{"compound": "Pr2SiO4(CN2)", "space_group": "P-1", "system": "at 300 K", "method": "r²SCAN", "frequency below which heat is carried (50%) [cm-1]": 54, "frequency below which heat is carried (90%) [cm-1]": 214}
{"compound": "ordered Sn0.5Ge0.5O2", "space_group": "I41md", "system": "at 600 kelvin", "method": "r²SCAN", "frequency below which heat is carried (50%) [cm-1]": 91, "frequency below which heat is carried (90%) [cm-1]": 272}
{"compound": "Hf3SnO8", "space_group": "P2", "system": "at 600 kelvin", "method": "r²SCAN", "frequency below which heat is carried (50%) [cm-1]": 63, "frequency below which heat is carried (90%) [cm-1]": 263}
{"compound": "Ta3SBr7", "space_group": "Cm", "system": "at 600 kelvin", "method": "r2SCAN+rVV10", "frequency below which heat is carried (50%) [cm-1]": 34, "frequency below which heat is carried (90%) [cm-1]": 65}